First-principles data

* TaCl5 on the chlorinated monoclinic HfO2(-111) slab, terminal Cl at 2.3 nm⁻² and bridging Cl at 6.9 nm⁻², not dissociated, surface concentration 0.76E14 cm-2: r2SCAN+rVV10 shortest Ta-Cl bond length between adsorbate and surface 2.77 Å, largest change in d(Ta–Cl) from the free to the adsorbed molecule 0.076 Å